DFT results

We ran HSE06 hybrid DFT on Zr2CdC (space group P63/mmc) (on the lattice of Zr2InC) and found that its electronic density of states near the Fermi level (within about 0.2 eV) is 0.463 states/eV per atom.
When MoPt (space group P4/mmm) is calculated with HSE12s, the electronic density of states near the Fermi level (within about 0.2 eV) is 0.662 states/eV per atom and the Fermi velocity averaged over the Fermi surface is 5.469 10⁵ m/s.
When Sn2Pt2La (space group I4/mmm, no. 139) is calculated with rev-vdW-DF2, the electronic density of states near the Fermi level (within about 0.2 eV) is 0.453 states/eV per atom.
We ran HSE06 hybrid DFT on ZnCaLiF6 (space group P312, no. 149) (remark: doubtful: a missing or small moment may come from starting with too little spin, or none) and found that its electronic density of states near the Fermi level (within about 0.2 eV) is 0.911 states/eV per atom.
When C54 TiGe2 (space group Fddd, no. 70) (-0.5% uniaxial strain along [001]) is calculated with DFT-LDA, the electronic density of states near the Fermi level (within about 0.2 eV) is 0.366 states/eV per atom, the E(ε) − E(0) is 0.253 meV per atom and the uniaxial stress (+ tensile, − compressive) is -1.526 GPa.
When NiPdSb (space group F-43m, no. 216) (on the lattice of AuNiSb) is calculated with MS2, the electronic density of states near the Fermi level (within about 0.2 eV) is 0.675 states/eV per atom, the Fermi velocity averaged over the Fermi surface is 6.467 10⁵ m/s and the highest spin magnetic moment among all atomic sites is 0.000 μ_B.
We ran HSE06 hybrid DFT on Bi2GeS (space group I-42d, no. 122) (on the lattice of Tl2GeS) and found that its electronic density of states near the Fermi level (within about 0.2 eV) is 0.414 states/eV per atom.
When LaZnGa (space group Imm2) is calculated with HSE03+SOC, the electronic density of states near the Fermi level (within about 0.2 eV) is 0.478 states/eV per atom.